r²SCAN+rVV10//rev-vdW-DF2 run on the reaction MoH2(EtCp)2* → MoH(EtCp)2* + H* on Mo(110) precovered with 9.1 O per nm², 1.75 nm² cell (remark: the same calculation in rev-vdW-DF2 missed its lab check on clean surfaces' barriers) finished: ETS relative to the gas-phase reactant = -3.69 eV, ΔETS relative to the clean surface (gas-phase reference for both) = 1.35 eV
rev-vdW-DF2 run on reaction N2H4* → 2 NH2* on Ru(10-15) precovered with 1.2 dmbd per nm², 1.69 nm² cell, dmbd: 2,3-dimethylbutadiene (remark: this method missed its lab check on clean surfaces' barriers; any barrier to entering the layer is left out) finished: ETS relative to the gas-phase reactant = -1.44 eV